DFT results

Calculations on Zr5BN4 [I4/m] with r2SCAN, for the best-conducting or the mean polarisation (remark: above a zero of ε1 at 2.19 eV that is too damped to count) yield an energy of the first plasmon for the polarisation of highest conductivity or averaged over polarisations of 14.35 eV.
Calculations on Ba2LuBiO6 [R-3] with r2SCANh yield an ε$_{s}$ of 23.
Calculations on Ga$_{2}$GeS [I$\bar{4}$2d, no. 122] (bands: hse06, direction: fastest, kelvin: 300, field: 100, length: 50, height: 0.19) with ensemble Monte Carlo (on r2SCAN's valleys corrected by HSE06, with an input set by hand) (remark: with an input chosen by hand) yield an electron drift mobility in the field direction from Monte Carlo simulation of 3300 cm2/V·s.
Calculations on MnGa$_{2}$ [P4/mmm, no. 123] with r2SCAN+rVV10 yield an E$_{f}$ of -0.2 eV per atom.
Calculations on LiGdMo$_{2}$O$_{8}$ [I$\bar{4}$, no. 82] with r2SCAN+U yield a density ρ of 5.38 g cm⁻³ and an energy relative to the most stable decomposition products of 5 meV atom⁻¹. When LiGdMo2O8 (scheelite, I41/a) is measured, the density is 5.25 g/cm³ (single crystal, X-ray).
With r²SCAN, we obtain for Sc4Te5Se [C2/m] an average volume per atom of 29 Å³ per atom.
Calculations on Mn$_{5}$FeCo$_{4}$ [P4/mmm, no. 123] with r²SCAN yield a bulk elastic modulus of 170 GPa.
With r2SCAN with the coupling to phonons, we obtain for LiAu$_{3}$Cd [C2/c, no. 15] an electronic specific heat coefficient γ calculated with r2SCAN of 4.22 mJ/(mol K²).
With r2SCAN, intrinsic part, bands filled at 300 K, we obtain for AgSnTe$_{2}$ [P4/mmm, no. 123] a r2SCAN spin Hall conductivity with spin polarization parallel to the spin current of 118 ħ/e S/cm and a σ$_{SH}$ (r2SCAN) of -12 ħ/e S/cm.
Calculations on Ag$_{2}$NiMnO$_{4}$ [P2/m, no. 10] with HSE06 yield a highest Γ-point phonon frequency without LO–TO splitting (HSE06) of 666 cm⁻¹, a maximum IR mode intensity calculated with HSE06 of 2215 km/mol per formula unit, a volume-normalized sum of all IR mode intensities calculated with HSE06 of 56.35 km/mol per Å³, a HSE06-calculated ratio of the strongest infrared line's strength to the summed strength of all lines of 42 % and a HSE06 frequency of the most intense IR mode of 419 cm⁻¹.
With r2SCAN+rVV10, we obtain for Cu$_{2}$CdGeTe$_{4}$ [I$\bar{4}$2m, no. 121] a density ρ of 6.06 g cm⁻³, an energy relative to the most stable decomposition products of 13 meV atom⁻¹ and a cohesive energy (E$_{coh}$) of 3.16 eV per atom. Experimentally, it has a density of 6.05 g/cm³ (tetragonal).
With Boltzmann equation in the hybrid HSE06, we obtain for GaAlTe$_{3}$ [Cc, no. 9] a κ$_{C}$/(κ$_{P}$ + κ$_{C}$) at 300 K (phonon BTE, HSE06) of 1.15 %, a max/min LTC anisotropy at 300 K (DFT-HSE06 + BTE) of 1.52, a HSE06-BTE phonon thermal conductivity at 300 K, minimised over all directions of 3.09 W m⁻¹ K⁻¹, a mean relative phonon linewidth at 300 K (HSE06) of 1.0 % and a Tr(κ$_{ph}$)/3 at 300 K at the HSE06 level of 3.87 W m⁻¹ K⁻¹.
With PBEsol, we obtain for CaCr$_{4}$C$_{4}$ [I4/m, no. 87] a density ρ of 5.22 g cm⁻³, an energy relative to the most stable decomposition products of 51 meV atom⁻¹ and a density of states at the Fermi level of 0.71 per eV per atom.
With AMSET without the carriers' screening of phonons (r2SCAN's bands fitted to HSE06's, with spin-orbit coupling), we obtain for B3 BeTe (temperature: 600, bands: hse06, carriers: electrons, doping: 19) a thermoelectric power from AMSET for 10¹⁹ electrons/cm³ at 600 K of -381 uV/K, a maximum n-type power factor at 600 K (AMSET) of 30.6 μW/(cm K²), an n-type PF_max at 600 K (AMSET, best axis) of 30.6 μW/(cm K²), an AMSET n-type PF_best/PF_worst at 600 K and the optimal doping for the best axis of 1.0 and a peak dimensionless figure of merit for electron carriers at 600 K with an assumed phonon thermal conductivity κ$_{ph}$ of 1.05.
With r²SCAN, we obtain for the (001) surface of CuHgAuSiS4 [I-4] an E$_{surf}$ of 0.1 J m⁻².
Calculations on a (20$\bar{1}$)-oriented CuHgInTe$_{3}$ surface [Cm, no. 8] with r2SCAN+rVV10 yield an E$_{surf}$ of 0.4 J m⁻².
With Meep, on r2SCAN+rVV10 with the gap of HSE06, we obtain for MgAs$_{2}$ [P2$_{1}$/c, no. 14] an extinction ratio of the wire grid at 365 nm of 18.4 dB and a wire-grid transmission for the passed polarisation at 365 nm of 72 %.
Calculations on BaIn$_{2}$ [Imma, no. 74] with r²SCAN yield an electrical resistivity of a square nanowire 8 nm wide at 300 K (r2SCAN, with any SOC correction) of 64.5 μΩ·cm, an electron Drude lifetime τ$_{D}$ at T = 300 K from r2SCAN, with spin–orbit correction if any of 22.8 fs, a Ziman resistivity ρ$_{e}$-ph at T = 77 K (r²SCAN plus SOC correction, if any) of 9.51 μΩ·cm, a Drude plasma energy at the r2SCAN level, with any correction for the spin-orbit interaction of 2.19 eV, a (1/ρ)(dρ/dT) of the phonon-limited resistivity at 300 K in r2SCAN with any SOC correction of 0.343 % per K and a ρ$_{max}$/ρ$_{min}$ over crystal directions of 2.32.
Calculations on Sr$_{2}$CaLa$_{2}$Ti$_{3}$O$_{12}$ [P1, no. 1] with r²SCAN yield a maximum directional lattice thermal conductivity at 300 K from the Boltzmann transport equation with r2SCAN of 1.51 W m⁻¹ K⁻¹.
Calculations on a (101)-oriented ScNiP surface [Pnma, no. 62] (without spin polarization) with r²SCAN yield an E$_{surf}$ of 1.7 J m⁻².
With r²SCAN, we obtain for In$_{3}$PTe$_{3}$ [R3m, no. 160] (without spin polarization) a computed energy band gap of 1.2 eV.
With r2SCAN+rVV10, we obtain for InSnS$_{3}$ [P$\bar{3}$1m, no. 162] a κ$_{L}$ along a at 300 K (BTE, r2SCAN) of 5.68 W m⁻¹ K⁻¹, a κ$_{lat}$,b (300 K, BTE, r2SCAN) of 5.68 W m⁻¹ K⁻¹, a lattice thermal conductivity along the c axis at 300 K (BTE, r2SCAN) of 1.17 W m⁻¹ K⁻¹, a phonon MFP at 50% of cumulative κ$_{L}$ at 300 K from the Boltzmann transport equation with r2SCAN of 61.1 nm, an average lattice thermal conductivity κ$_{L}$ at 300 K without isotope scattering (Boltzmann transport equation, r2SCAN) of 4.21 W m⁻¹ K⁻¹ and a four-phonon scattering fraction for heat-carrying modes at 300 K from the Boltzmann transport equation with r2SCAN of 7.9 %.
With r²SCAN, we obtain for K$_{3}$Ta$_{3}$O$_{6}$(BO$_{3}$)$_{2}$ [P$\bar{6}$2m, no. 189] a density ρ of 5.54 g cm⁻³, an energy relative to the most stable decomposition products of -16 meV atom⁻¹ and a cohesive energy (E$_{coh}$) of 6.51 eV per atom. As measured, it has a density of 5.61 g/cm³ (single crystal, measured density).
With r²SCAN, we obtain for BeAl2O4 [Pnma] a bulk elastic modulus of 236 GPa. When it is measured, the bulk modulus is 242 GPa (chrysoberyl, single crystal, isothermal, pressure derivative assumed 4, static compression).
With strained cells' levels (r2SCAN, without spin-orbit coupling), we obtain for Mg$_{3}$BN$_{3}$ [P6$_{3}$cm, no. 185] (temperature: 900, bands: hse06, carriers: holes, doping: 19) a hole deformation potential of 1.6 eV.
Calculations on YTa$_{7}$O$_{19}$ [P$\bar{6}$c2, no. 188] with HSE06 yield a magnetic moment of 0.0 Bohr magnetons per atom.
Calculations on LiAlGeTe$_{4}$ [I$\bar{4}$, no. 82] with HSE06 yield a computed energy band gap of 1.4 eV.
With r2SCAN+rVV10, we obtain for a (12$\bar{3}$2)-oriented TlSbF$_{6}$ surface [R$\bar{3}$, no. 148] an E$_{surf}$ of 0.3 J m⁻².
Calculations on V$_{2}$GeN [P6$_{3}$/mmc, no. 194] with r²SCAN yield a rigidity modulus of 84 GPa and a Young's modulus E of 215 GPa.
With r²SCAN, we obtain for Sc$_{4}$SbTe$_{3}$ [P6$_{3}$/mmc, no. 194] a median-to-maximum ratio of the plasma frequencies along the three principal axes of 1, a solar absorptivity of a planar surface of 60 %, a luminous transmittance in daylight (10 nm film) of 55 %, a plasmonic figure of merit −ε′/ε″ at 633 nm of 0.00, a reflectivity at 633 nm of 34 % and a reflectance difference between polarizations at 633 nm of 1 points.
With HSE06+D3, we obtain for TlTaSe3 [Pnma] an average volume per atom of 24 Å³ per atom.
Calculations on 3R-MoTe2 [R3m] with r2SCAN+rVV10 yield a density ρ of 7.53 g cm⁻³, an energy relative to the most stable decomposition products of -75 meV atom⁻¹ and a cohesive energy (E$_{coh}$) of 3.97 eV per atom. As measured, MoTe2 (P63/mmc) has a density of 7.7 g/cm³ and a cohesive energy of 4.05 eV per atom (heats of formation).